First-principles data

Compound, Space group, System, Method, Remark, Result
SiTe, Cm, -, r²SCAN, signs depend on the cell's orientation, second-harmonic generation coefficient d33 -794 pm/V; second-harmonic generation coefficient d13 613 pm/V; second-harmonic generation coefficient d11 465 pm/V; second-harmonic generation coefficient d31 -398 pm/V; second-harmonic generation coefficient d12 43.4 pm/V; second-harmonic generation coefficient d32 -1.00 pm/V
GeTa3(PO4)6, R3, -, PBEsol+U, -, longitudinal piezoelectric e constant maximised over direction 0.20 C m⁻²; maximum d33 over all directions 1.7 pC/N; maximum shear piezoelectric coefficient d 3.6 pC/N; hydrostatic piezoelectric strain coefficient (magnitude) 0.3 pC/N; largest longitudinal piezoelectric voltage constant 18.3 mV m/N; largest squared thickness coupling factor 0.3 %
GeB4O7, Pmn21, holes, r²SCAN + spin-orbit coupling, -, largest ratio of power factor to scattering time at 300 K 7.8 ×10¹⁰ W/(m K² s); largest ratio of power factor to scattering time at 600 K 26 ×10¹⁰ W/(m K² s); largest ratio of power factor to scattering time at 900 K 40 ×10¹⁰ W/(m K² s)
InHg₂CuS₄, Pmn2₁, electrons in the conduction band, r²SCAN + spin-orbit coupling, "The undoped crystal's own electrons and holes change the coefficient by 10 μV/K or more up to 10¹⁸ per cm³ at 300 K, up to 10¹⁹ at 600 K and up to 10¹⁹ at 900 K, and the second set's often at heavier doping and lower temperature too. Those values hang on the gap, and on giving electrons and holes the same relaxation time. r2SCAN usually makes a gap too narrow. HSE06 gives these bands a gap of 0.73 eV", largest ratio of power factor to scattering time at 300 K 0.63 ×10¹⁰ W/(m K² s); largest ratio of power factor to scattering time at 600 K 2.3 ×10¹⁰ W/(m K² s); largest ratio of power factor to scattering time at 900 K 4.8 ×10¹⁰ W/(m K² s)
beta-NaHSO₄, -, electrons in the conduction band, HSE06 + spin-orbit coupling, -, thermopower at 600 K for a doping level of 1e+18 cm⁻³ -504 μV K⁻¹; thermopower at 600 K for a doping level of 1e+19 cm⁻³ -308 μV K⁻¹; thermopower at 600 K for a doping level of 1e+20 cm⁻³ -131 μV K⁻¹
Zr₂La₂O₅Se₂, I4/mmm, electrons in the conduction band, HSE06 + spin-orbit coupling, -, largest ratio of power factor to scattering time at 300 K 7.6 ×10¹⁰ W/(m K² s); largest ratio of power factor to scattering time at 600 K 21 ×10¹⁰ W/(m K² s); largest ratio of power factor to scattering time at 900 K 35 ×10¹⁰ W/(m K² s)
Cu2InAlSe4, I-4, -, r²SCAN + spin-orbit coupling, "The undoped crystal's own electrons and holes change the coefficient by 10 μV/K or more up to 10¹⁸ per cm³ at 600 K and up to 10¹⁹ at 900 K, and the second set's often at heavier doping and lower temperature too. Those values, of which some even have their sign reversed, hang on the gap, and on giving electrons and holes the same relaxation time. r2SCAN usually makes a gap too narrow. HSE06 gives these bands a gap of 1.42 eV", intrinsic carrier concentration at 600 K 4.2e+16 cm^-3; intrinsic carrier concentration at 900 K 7.8e+17 cm^-3
BaBi2O6, Fddd, electrons, HSE06 + spin-orbit coupling, -, thermopower at 600 K for a doping level of 1e+18 cm⁻³ -483 μV K⁻¹; thermopower at 600 K for a doping level of 1e+19 cm⁻³ -288 μV K⁻¹; thermopower at 600 K for a doping level of 1e+20 cm⁻³ -118 μV K⁻¹
MnCaSr₃O₆, R3̄c, at 300 K, r²SCAN+U, -, ω at 50% κph accumulation 74 cm⁻¹; ω at 90% κph accumulation 241 cm⁻¹
Ti₂GeN, P6₃/mmc, -, r²SCAN, -, temperature coefficient of resistivity at 300 K 0.42 % per K; electrical resistivity at 77 K 2.0 μΩ cm; 8 nm wire resistivity at 300 K along the best of three axes 23 μΩ cm; current-weighted carrier mean free path ℓ (300 K) 5.7 nm; τ_Drude (300 K) 9.4 fs; Wiedemann–Franz electronic thermal conductivity at 300 K 38 W/mK
CaRh3B2, P6/mmm, -, r²SCAN, -, maximum phonon frequency 684 cm⁻¹; average phonon frequency 276 cm⁻¹; ΘD from the first moment of the phonon DOS 529 K; maximum phonon gap width Δω_max 50 cm⁻¹; phonon zero-point energy EZP 51.2 meV/atom; specific heat cv at 298 K 0.340 J g⁻¹ K⁻¹
Sr₂SnO₈H₈, P2₁/c, -, r²SCAN, -, maximum phonon frequency 3768 cm⁻¹; average phonon frequency 881 cm⁻¹; ΘD from the first moment of the phonon DOS 1691 K; maximum phonon gap width Δω_max 1770 cm⁻¹; phonon zero-point energy EZP 163.9 meV/atom; specific heat cv at 298 K 0.647 J g⁻¹ K⁻¹
In₃Te₂Se, I4/mmm, -, r²SCAN+rVV10, -, vib. free energy (50 K) 14 meV/atom; vib. free energy (100 K) 5 meV/atom; vib. free energy (200 K) -28 meV/atom; vib. free energy (298 K) -73 meV/atom; vib. free energy (600 K) -256 meV/atom; vib. free energy (1000 K) -560 meV/atom
wurtz-stannite GaCd₂AgSe₄, -, at 300 K, r²SCAN+rVV10, -, lattice thermal conductivity κL of an individual 100 nm crystallite along the a axis 0.82 W/mK; lattice thermal conductivity κL of an individual 100 nm crystallite along the b axis 0.75 W/mK; c-axis lattice thermal conductivity of a single 100 nm grain 0.82 W/mK
Ga₂Te₃, I4₁md, -, r²SCAN + spin-orbit coupling, "The undoped crystal's own electrons and holes change the coefficient by 10 μV/K or more up to 10¹⁸ per cm³ at 900 K, and the second set's often at heavier doping and lower temperature too. Those values hang on the gap, and on giving electrons and holes the same relaxation time. r2SCAN usually makes a gap too narrow. HSE06 gives these bands a gap of 1.41 eV", intrinsic Seebeck coefficient at 600 K -118 μV K⁻¹; intrinsic Seebeck coefficient at 900 K -70 μV K⁻¹
HgMg₂Te₃, Cc, -, r²SCAN+rVV10, -, average on-site force constant of Mg 80 N/m; average on-site force constant of Hg 62 N/m; average on-site force constant of Te 97 N/m